Calculated properties

formula & symmetry & case & theory & on-site force constant (stiffest axis, with all other atoms held) [eV/Å²] & on-site force constant (middle axis, with all other atoms held) [eV/Å²] & on-site force constant (softest axis, with all other atoms held) [eV/Å²] \\
\hline
h-BN & P63/mmc & C on B's site next to a vacancy of B, at the measured lattice, charge 0, Cs symmetry, atom: the defect's C, with 3 N as neighbours & r2SCAN & 68.5 & 51.7 & 20.5 \\
monoclinic zirconia & - & complex of an oxygen interstitial and substitutional silicon on the zirconium site, charge +1, at a 3-fold site of O, C1 symmetry, atom: the defect's O, with 1 O, 1 Si and 1 Zr as neighbours & r2SCAN & 35.9 & 14.5 & 4.23 \\